{"compound": "monoclinic As2Se3", "space_group": "P21/c", "system": "C on Se's site, on the 4e site with 2 As neighbours at a mean 2.41 Å, with the pure elements as reservoirs", "method": "rev-vdW-DF2 with HSE06 band edges", "remark": "a lower state may be missing; not checked against measurements", "midgap formation energy [eV]": 3.08, "most stable charge state with the Fermi level at midgap [e]": 0.00}
{"compound": "ordered PbZr0.5Ti0.5O3", "space_group": "R3m", "system": "point defect W(Zr), with the pure elements as reservoirs", "method": "DFT-HSE06", "remark": "a hybrid suits this metal reservoir poorly; not checked against measurements", "midgap formation energy [eV]": 3.35, "most stable charge state with the Fermi level at midgap [e]": 2, "E_f(q = +2, EF = E_VBM) [eV]": -0.58, "E_f(q = +1, EF = E_VBM) [eV]": 2.42, "E_f(q = 0, EF = E_VBM) [eV]": 5.69}